Simulation summary

Crystal; Symmetry; Theory; Result
monoclinic Ni2Gd3; C2/m; DFT (r2SCAN); "real part of the relative permittivity at 633 nm -2.1; absorptive part ε_2 of the complex permittivity for 633 nm light 18"
hexagonal ZnSrGe; P-6m2; DFT (r2SCAN); enthalpy of formation -0.60 eV/atom